When Cs3TaSe4 (I-42m) is calculated with PBEsol, the volume is 49 Å³ per atom.
When In$_{5}$AlP$_{6}$ (P31m) is calculated with PBEsol, the hole mass (harmonic mean over directions) is 0.209 m_e, the shear modulus (Hill average) is 33.64 GPa, the Young's modulus (Hill average) is 86.93 GPa, the elastic constant C11 is 118.1 GPa and the elastic constant C12 is 50.56 GPa.
We ran r²SCAN on Cu5In2Sn (I4/mmm) and found that its volume is 16 Å³ per atom.
When SnHgNa$_{2}$Cl$_{6}$ (R3) is calculated with PET-OMat-S (machine-learned potential), the bulk modulus is 24 GPa.
When Mn$_{8}$ReW$_{3}$ (P3m1) is calculated with r²SCAN (remark: doubtful: two programs disagree under PBEsol), the reflectance at 589 nm is 67.90 %, the extinction coefficient at 589 nm is 4.577 and the extinction coefficient at 193 nm is 2.758.
When HfW3N4 (C2/m) is calculated with PBEsol, the volume is 10 Å³ per atom.
When AlCuRu$_{2}$ (P4/mmm) is calculated with PET-OMat-S (machine-learned potential), the volume is 13 Å³ per atom.
When InZn$_{4}$Cu$_{5}$ (P4/mmm) is calculated with r2SCAN-L (remark: doubtful: it includes the strain energy of another functional's geometry), the formation energy is 0.0 eV per atom.
When SnCuPd$_{2}$ (Fm-3m) is calculated with BEEF-vdW, the density of states within about 0.2 eV of the Fermi level is 0.406 states/eV per atom and the mean Fermi velocity is 8.755 10⁵ m/s.
When LiCsGeF$_{6}$ (P312) is calculated with PBEsol+D3 (remark: without LO-TO splitting), the highest zone-center phonon frequency is 589 cm⁻¹.
When Mo$_{2}$N (P4$_{2}$/mnm) is calculated with r²SCAN, the formation energy is -0.2 eV per atom. Measurements on Mo2N (phase not stated) find a formation enthalpy of -19.5 kcal/mol (298.15 K, combustion calorimetry).
When ZrPbO$_{3}$ (P2$_{1}$/m) (+2.4% strain applied along the [010] axis) is calculated with PBEsol (remark: doubtful), the hole mass (harmonic mean over directions) is 1.028 m_e.
We ran vdW-DF-cx on Ca3Ag2Zn2P4 (P-3m1) (remark: doubtful: it includes the strain energy of another functional's geometry) and found that its formation energy is -0.8 eV per atom.
We ran HSE06 on Fe$_{2}$TaP$_{2}$ (P-3m1) and found that its density of states within about 0.2 eV of the Fermi level is 0.511 states/eV per atom.
We ran r²SCAN on RuTi$_{2}$Si$_{2}$ (P4/mbm) (-2.4% strain applied along the [100] axis) and found that its lattice constant c is 3.869 Å, its density is 5.818 g/cm³, its mean distance to the nearest neighbour is 2.444 Å, its shortest distance from Ti to its first shell of neighbours is 2.563 Å, its longest distance from Ti to its first shell of neighbours is 3.224 Å and its mean transverse strain is 0.902 %.
When GeAs2S2Te2 (Pmm2) (on the lattice of GeSb2S2Te2) is calculated with r²SCAN, the calculated band gap is 0.0 eV.
We ran WC on FeLiBr$_{2}$I$_{2}$ (C2) and found that its largest spin moment on one atom is 3.529 μB.
We ran PBEsol on Ta (R-3m) and found that its density of states within about 0.2 eV of the Fermi level is 1.317 states/eV per atom and its mean Fermi velocity is 3.968 10⁵ m/s.
We ran PBEsol+D3(BJ) on CdMgS$_{2}$ (P-4m2) (in the MgCdSe$_{2}$ lattice) and found that its shear modulus (Hill average) is 19.76 GPa, its Young's modulus (Hill average) is 49.36 GPa, its elastic constant C11 is 64.21 GPa, its elastic constant C12 is 10.62 GPa and its elastic constant C13 is 24.30 GPa.
We ran PET-OMat-S (machine-learned potential) on CoTa$_{2}$Si$_{2}$ (P4/mbm) (remark: without LO-TO splitting) and found that its highest zone-center phonon frequency is 475 cm⁻¹.
When C$_{22}$H$_{2}$F$_{10}$O$_{2}$Se$_{3}$ (P-1) is calculated with rVV10, the volume is 13 Å³ per atom.
We ran PBEsol on ZnCu$_{2}$CrN (P4/mmm) (-4.5% biaxial strain parallel to (001)) and found that its energy relative to the unstrained cell is 48.74 meV/atom and its mean in-plane stress, positive in tension is -17.09 GPa.
When ZrBaSe$_{3}$ (I4/mcm) is calculated with PBEsol, the elastic constant C11 is 93.33 GPa, the elastic constant C12 is 38.69 GPa, the elastic constant C13 is 46.11 GPa and the elastic constant C33 is 134.3 GPa.
When Ga5NPAs3 (P1) (P1 order with 40% unlike pairs) is calculated with HSE06, the energy relative to the Cm order with 42% unlike pairs is 2.678 meV/atom.